In2S [R-3m] / GGA-PBEsol / density of states within about 0.4 eV of the Fermi level 0.332 states/eV per atom
La3CoAl3Sn2 [P31m, no. 157], neutral V_La defect, supercell of 27 atoms / r²SCAN / density of states within about 0.4 eV of the Fermi level 0.490 states/eV per atom
beta-WP2, Zn_W defect, 1 of 12 replaced / BLYP / density of states within about 0.4 eV of the Fermi level 0.236 states/eV per atom
Ta2Co [I4/mcm, no. 140], Zr_Ta defect, 1 of 16 replaced / GGA-PBEsol / density of states within about 0.4 eV of the Fermi level 0.933 states/eV per atom
NbCoAl [I4mm, no. 107] / HSE / density of states within about 0.4 eV of the Fermi level 0.339 states/eV per atom / spin polarisation near the Fermi level -5.11 % / largest spin moment on one atom 1.782 μB
Hf3Ta2NbC6 [P-1, no. 2], neutral V_Ta defect, supercell of 24 atoms / HSE / density of states within about 0.4 eV of the Fermi level 0.172 states/eV per atom
Sc3ZrSn2N2 [P3m1, no. 156], Nb_Zr defect, 1 of 4 replaced / HSE / density of states within about 0.4 eV of the Fermi level 0.300 states/eV per atom
YNi2Zn4 [P4_2/mnm, no. 136] / optPBE-vdW / density of states within about 0.4 eV of the Fermi level 0.437 states/eV per atom